Calculated properties

We ran DFT-PBEsol on Cu4 Fe1 V1 (Cmmm, no. 65) (remark: doubtful) and found that its magnetic moment is 0.00 μ_B/atom.
When Ag1 Fe2 Mg3 (P4/mmm, no. 123) is calculated with hybrid DFT (HSE06), the magnetic moment is 0.98 μ_B/atom.
We ran hybrid DFT (HSE06) on Ni3Sn-type Ni₃In and found that its magnetic moment is 0.43 μ_B/atom.
We ran DFT (r2SCAN) on Ag2 Mg1 Mn2 O6 (R3̄, no. 148) and found that its magnetic moment is 0.55 μ_B/atom.
When Co2 Mg3 (P3̄m1, no. 164) (same cell size and shape as Co₂In₃) is calculated with PBEsol+SOC, the magnetic moment is 0.40 μ_B/atom.
When Fe2 Nb1 S9 Sr3 (P3̄m1, no. 164) is calculated with DFT (r2SCAN), the magnetic moment is 0.56 μ_B/atom.
We ran DFT (r2SCAN) on Au4 Li3 Mn2 (C2/m, no. 12) and found that its magnetic moment is 0.94 μ_B/atom.
When Na2 O4 Sc1 Ti1 (P2/m, no. 10) (biaxial ε_∥ = +1.6%, (001) plane) is calculated with TASK, the magnetic moment is 0.12 μ_B/atom.
When Co7Au2 (P-31m) (on the lattice of Pd7Au2) is calculated with rMS-RPBEl, the magnetic moment is 1.52 μ_B/atom.
We ran GAM on Al2 Co2 Ni1 Ru1 (P3m1, no. 156) and found that its magnetic moment is 0.45 μ_B/atom.
When Cr2 Mn1 O8 Ti1 (Cm, no. 8) is calculated with DFT-PBEsol, the magnetic moment is 0.58 μ_B/atom.
We ran vdW-DF on BaLa2FeS5 (I4/mcm) (spins ferromagnetic) and found that its magnetic moment is 0.44 μ_B/atom.
We ran DFT (r2SCAN) on H3 Np1 (P3̄m1, no. 164) (biaxial ε_∥ = +1.2%, (0001) plane) and found that its magnetic moment is 0.00 μ_B/atom.
When Mo1 O6 Ta1 V2 (R3, no. 146) (biaxial ε_∥ = +1.6%, (0001) plane) is calculated with DFT (r2SCAN) (remark: doubtful: the cells may differ in a second way, such as a distortion that only some of them made, so their differences needn't come from the stated change), the magnetic moment is 0.50 μ_B/atom.
When Br6 K1 Os1 (R3̄m, no. 166) (P = 1 GPa) is calculated with DFT (r2SCAN), the magnetic moment is 0.38 μ_B/atom.
When Al2 Ba1 Mn2 (I4/mmm, no. 139) is calculated with HSE12, the magnetic moment is 0.00 μ_B/atom.
When Co2 In3 Ni1 (I4/mmm, no. 139) (I4/mmm configuration, 67% heteroatomic pairs) is calculated with DFT (r2SCAN), the magnetic moment is 0.36 μ_B/atom.
When As2 La2 Mn1 S2 Zn1 (P4̄m2, no. 115) is calculated with TM, the magnetic moment is 0.00 μ_B/atom.
When C2 Cd1 Ni1 O6 (R3̄, no. 148) is calculated with DFT-PBEsol, the magnetic moment is 0.20 μ_B/atom.
When Co6 Ta1 W1 (Pmm2, no. 25) ((001) in-plane biaxial strain of +2%, no out-of-plane cell relaxation) is calculated with DFT-PBEsol, the magnetic moment is 0.34 μ_B/atom.
When Al2 Cu3 Ni2 Ti3 (Pm, no. 6) is calculated with DFT-PBEsol (remark: doubtful: it relaxed to a cell whose proportions differ from the given one's by over 8%), the magnetic moment is 0.07 μ_B/atom.
We ran DFT-PBEsol on Co1 Fe10 Pd1 (P1̄, no. 2) and found that its magnetic moment is 2.29 μ_B/atom.
When Mn1 Se1 (P6₃/mmc, no. 194) (parallel (FM) spin order) is calculated with DFT-PBEsol, the magnetic moment is 1.91 μ_B/atom.
When Fe4 Ir1 Ti1 (F4̄3m, no. 216) (noncollinear tetrahedral spin configuration) is calculated with DFT (r2SCAN), the magnetic moment is 0.00 μ_B/atom.